Computed values

crystal  case  method  remark  strontium-87 Fermi-contact hyperfine coupling [MHz]  dipolar hyperfine coupling constant T of ⁸⁷Sr (A∥ = a_iso + 2T) [MHz]
baddeleyite (ZrO2)  complex of Cl on the O site and Sr on the Zr site (Cl_O–Sr_Zr), charge -2, spin 1/2, on the O site with 3 Zr at a mean 2.09 Å, about C1 symmetry, nucleus: Sr with 6 O at 2.28 to 2.52 Å and 1 Cl at 2.74 Å, part of the defect, 3.64 Å from the atom with the most spin  DD-PBE0 on HSE06 geometries  the isotropic part lacks core polarization  0.32  -0.08